one-shot HSE06 on r2SCAN+rVV10 orbitals and geometries gives a free-standing (110) film of 6 cation layers cut from tetragonal (P42/nmc) Hf0.5Zr0.5O2 (indexed on a 3.6 × 3.6 × 5.2 Å cell, Hf and Zr in alternate planes, with 1 H2O taken up on each face per 26 Å² cell) (remark: not checked against measurements; it may have no barrier to the lower form; sensitive to the arrangement of H; only metastable; the k-mesh can miss a band edge) an energy from the valence band maximum to the vacuum level (average of both surfaces) of 7.54 eV, an E<sub>ea</sub> averaged over the two sides of 2.09 eV and a calculated band gap E<sub>g</sub> (counting any surface states) of 5.5 eV.
one-shot HSE06 on r2SCAN+rVV10 orbitals and geometries predicts that an isolated MgO(110) slab of 3 cation planes built from the B1 (Fm-3m) phase (pristine surface) (remark: not checked against measurements; the k-mesh can miss a band edge) has an energy from the valence band maximum to the vacuum level (average of both surfaces) of 5.44 eV, an E<sub>ea</sub> averaged over the two sides of 2.72 eV and a calculated band gap E<sub>g</sub> (counting any surface states) of 2.7 eV.
r2SCAN+rVV10 gives a free-standing (101) film of 10 cation layers cut from rutile (P42/mnm) TiO2 (bare) (remark: the same calculation in HSE06 missed its lab check; the k-mesh can miss a band edge) an IP (bulk VBM, average of both sides) of 6.90 eV.
r2SCAN+rVV10 gives a freestanding ZrO<sub>2</sub> membrane with (011) faces and 8 cation layers, derived from the polar oIII polymorph (Pca2_1) (polar direction c, N-for-O substitution on the positive side and F-for-O on the negative side, each at 1 per 38 Å²) (remark: not checked against measurements; the k-mesh can miss a band edge) an ionisation energy of the positively polarised face of 6.08 eV, an ionisation energy I of the surface with negative bound charge of 6.11 eV, an E<sub>ea</sub> (positively polarised face) of 2.24 eV, a χ (P⁻ surface) of 2.27 eV and a calculated band gap E<sub>g</sub> (counting any surface states) of 3.8 eV.
HSE06 on r2SCAN+rVV10 geometries predicts that a freestanding HfO<sub>2</sub> membrane with (210) faces and 3 cation layers, derived from the antipolar orthorhombic Pbca polymorph (bare slab, Miller indices for a 10.0 × 5.2 × 5.0 Å cell) (remark: not checked against measurements; it may have no barrier to the lower form; only metastable; the k-mesh can miss a band edge) has an ionisation energy on the higher-vacuum-level side of 5.91 eV, an ionisation energy on the lower-vacuum-level side of 5.89 eV, an electron affinity referenced to the higher of the slab's two vacuum levels of 1.75 eV, an electron affinity (E<sub>vac</sub> − E<sub>C</sub>), lower-E<sub>vac</sub> surface of 1.73 eV and a calculated band gap E<sub>g</sub> (counting any surface states) of 4.2 eV.
one-shot HSE06 on r2SCAN+rVV10 orbitals and geometries gives a free-standing (11-20) film of 5 cation layers cut from hexagonal (P-3m1) La2O3 (bare slab, Miller indices for a 3.9 × 3.9 × 6.1 Å cell) (remark: this method missed its lab check; the k-mesh can miss a band edge) an IP (bulk VBM, average of both sides) of 5.10 eV.